Task: estimate the r²SCAN result for Ti<sub>2</sub>Mo<sub>3</sub>Si<sub>3</sub> (space group I4/m).
Answer: total magnetic moment per atom 0.00 μB/atom

Q: What does r2SCANh give for Mg<sub>2</sub>SnGeP<sub>4</sub> (space group I-4)?
A: The total magnetic moment per atom is 0.00 μB/atom.

Q: What does r²SCAN give for Nb<sub>15</sub>OsB<sub>16</sub> (space group Cmm2)?
A: The total magnetic moment per atom is 0.00 μB/atom.

Task: estimate the r²SCAN result for ErIrO<sub>4</sub> (space group P2<sub>1</sub>/c) (remark: 4f moments left out).
Answer: total magnetic moment per atom 0.00 μB/atom

Task: estimate the r²SCAN result for Zn<sub>3</sub>BeTe<sub>4</sub> (space group P-43m).
Answer: total magnetic moment per atom 0.00 μB/atom

Q: What does r²SCAN give for CeRu2Ge2 (space group I4/mmm, tetragonal)?
A: The total magnetic moment per atom is 0.19 μB/atom.
When it is measured, the saturation moment per atom is 0.43 μB.

Q: What does r²SCAN give for W<sub>15</sub>Mo<sub>16</sub>Bi (space group F-43m)?
A: The total magnetic moment per atom is 0.00 μB/atom.

Task: estimate the r²SCAN result for monticellite (CaMgSiO4) (space group Pnma).
Answer: total magnetic moment per atom 0.00 μB/atom

Q: What does r²SCAN give for Na<sub>4</sub>BaTi<sub>2</sub>Si<sub>10</sub>B<sub>2</sub>O<sub>30</sub> (space group P-1)?
A: The total magnetic moment per atom is 0.00 μB/atom.

Task: estimate the r²SCAN result for CaZnO<sub>2</sub> (space group P4/mmm).
Answer: total magnetic moment per atom 0.00 μB/atom

Q: What does r²SCAN give for In<sub>3</sub>SnO<sub>6</sub> (space group R-3)?
A: The total magnetic moment per atom is 0.00 μB/atom.

Task: estimate the r²SCAN result for KPt2Se3 (space group P-3m1).
Answer: total magnetic moment per atom 0.00 μB/atom